Task: estimate the r2SCAN+U result for Cd1 Ni1 O8 S2 (P3̄m1).
Answer: electron mass (in the ab plane) 2.0 m_e and electron mass (along c) 6.2 m_e

Task: estimate the r²SCAN result for Ba3In(BO3)3 (R-3).
Answer: electron mass (in the ab plane) 0.75 m_e and electron mass (along c) 0.56 m_e

Task: estimate the r2SCAN+rVV10 result for As1 Na1 Sr1 (Pnma).
Answer: electron mass (along c) 0.17 m_e, electron mass (along b) 0.19 m_e and electron mass (along a) 0.20 m_e

Q: What does r²SCAN give for Bi2 La4 O9 (P1)?
A: The electron mass (at 21° from [1−10]) is 1.1 m_e, the electron mass (at 19° from [11−1]) is 1.4 m_e and the electron mass (at 10° from [011]) is 4.2 m_e.

Q: What does r2SCAN+U give for Ga2 Mg1 O6 V1 (P1)?
A: The electron mass (at 16° from a) is 2.4 m_e, the electron mass (at 9° from [1−1−1]) is 5.2 m_e and the electron mass (at 19° from the normal to the ac plane) is 22 m_e.

Task: estimate the r2SCAN+U result for AgNiAuF6 (P-31c).
Answer: electron mass (in the ab plane) 8.6 m_e

Task: estimate the r²SCAN result for Cr1 Fe2 K2 Se4 (C2/m).
Answer: electron mass (along b) 1.6 m_e and electron mass (along a) 19 m_e

Task: estimate the r2SCAN+U result for NaCo(CO3)2 (R-3).
Answer: electron mass (in the ab plane) 8.0 m_e

Task: estimate the r2SCAN+rVV10 result for Cu1 I1 (P3m1).
Answer: electron mass (in the ab plane) 0.30 m_e and electron mass (along c) 0.19 m_e
As measured, Cu1 I1 (F-43m) has an electron mass of 0.3 m_e (from emission band temperature shift, exciton-electron collision emission). As measured, Cu1 I1 (cubic (Td)) has an electron mass of 0.3 m_e (single crystal).

Q: What does r²SCAN give for O5 Si1 Sr3 (I4/mcm)?
A: The electron mass (in the ab plane) is 0.48 m_e and the electron mass (along c) is 0.44 m_e.

Task: estimate the r²SCAN result for Ba1 Ge1 O6 Te1 (P6̄c2).
Answer: electron mass (in the ab plane) 0.47 m_e and electron mass (along c) 0.68 m_e

Q: What does r²SCAN give for H6 K5 Rb1 (C2/m)?
A: The electron mass (at 15° from the normal to the ab plane) is 0.50 m_e, the electron mass (at 15° from a) is 0.54 m_e and the electron mass (along b) is 0.57 m_e.

Task: estimate the r2SCAN+rVV10 result for Ag2HgSiTe2Se2 (Fmm2).
Answer: electron mass (along b) 0.072 m_e, electron mass (along a) 0.11 m_e and electron mass (along c) 0.14 m_e

Q: What does r2SCAN+U give for Sr2NbVO6 (C2/m)?
A: The electron mass (along b) is 0.59 m_e and the electron mass (along c) is 0.59 m_e.

Task: estimate the r2SCAN+rVV10 result for K2 Pa1 Se3 (C2/m).
Answer: electron mass (at 5° from [101]) 10 m_e, electron mass (at 8° from [10−1]) 15 m_e and electron mass (along b) 24 m_e

Task: estimate the r2SCAN+rVV10 result for Ca1 I1 Sn1 (R3̄m).
Answer: electron mass (in the ab plane) 0.22 m_e and electron mass (along c) 50 m_e

Q: What does r2SCAN+rVV10 give for C₂H₃N (Cmc2₁)?
A: The electron mass (along c) is 1.0 m_e, the electron mass (along a) is 1.0 m_e and the electron mass (along b) is 2.5 m_e.

Q: What does r²SCAN give for As4 Pd4 Ti3 (I4̄2m)?
A: The electron mass (in the ab plane) is 1.1 m_e and the electron mass (along c) is 0.86 m_e.

Q: What does r2SCAN+rVV10 give for As2 Ca1 Cd1 K2 (P4̄m2)?
A: The electron mass (in the ab plane) is 0.14 m_e and the electron mass (along c) is 0.19 m_e.

Q: What does r2SCAN+rVV10 give for H1 Rb1 Te1 (Amm2)?
A: The electron mass (along a) is 0.083 m_e and the electron mass (along b) is 16 m_e.

Task: estimate the r2SCAN+rVV10 result for Br12 Ge1 Mg5 (C2/m).
Answer: electron mass (along b) 0.53 m_e, electron mass (along a) 0.53 m_e and electron mass (normal to the ab plane) 10 m_e

Task: estimate the r²SCAN result for RbK3Cd2Sn2 (Pm).
Answer: electron mass (along b) 0.29 m_e, electron mass (at 10° from [10−1]) 0.67 m_e and electron mass (at 11° from [101]) 1.9 m_e

Q: What does r2SCAN+U give for Cl3 K1 Mn1 (Pnma)?
A: The electron mass (along b) is 0.91 m_e and the electron mass (along a) is 3.1 m_e.

Q: What does r²SCAN give for F2 O1 Te1 (P2₁)?
A: The electron mass (at 26° from c) is 1.1 m_e, the electron mass (at 26° from the normal to the bc plane) is 3.3 m_e and the electron mass (along b) is 4.3 m_e.

Task: estimate the r²SCAN result for HgPtTeO6 (P-31c).
Answer: electron mass (in the ab plane) 0.33 m_e and electron mass (along c) 0.29 m_e

Q: What does r²SCAN give for Cr12 Ga2 Se24 Zn3 (I4̄m2)?
A: The electron mass (in the ab plane) is 0.23 m_e and the electron mass (along c) is 0.24 m_e.

Q: What does r2SCAN+rVV10 give for C₅H₈FNO₂ (P2₁2₁2₁)?
A: The electron mass (along c) is 1.7 m_e, the electron mass (along a) is 2.2 m_e and the electron mass (along b) is 2.4 m_e.

Task: estimate the r²SCAN result for Ag1 Bi1 S2 (C2/c).
Answer: electron mass (along b) 0.31 m_e, electron mass (along c) 0.45 m_e and electron mass (normal to the bc plane) 2.6 m_e

Q: What does r²SCAN give for Bi1 Cu2 O2 S2 Y1 (P4mm)?
A: The electron mass (in the ab plane) is 0.24 m_e and the electron mass (along c) is 0.67 m_e.

Task: estimate the r²SCAN result for As1 Ca2 P1 Zn1 (P2₁/m).
Answer: electron mass (along b) 0.19 m_e, electron mass (along c) 0.33 m_e and electron mass (normal to the bc plane) 2.6 m_e

Q: What does r2SCAN+rVV10 give for C12 Cl10 S2 (C2/c)?
A: The electron mass (at 10° from [101]) is 1.2 m_e, the electron mass (along b) is 2.6 m_e and the electron mass (at 14° from [10−1]) is 3.4 m_e.

Task: estimate the r2SCAN+U result for Ba3 Co1 O9 Ta2 (P3̄m1).
Answer: electron mass (in the ab plane) 1.0 m_e and electron mass (along c) 1.3 m_e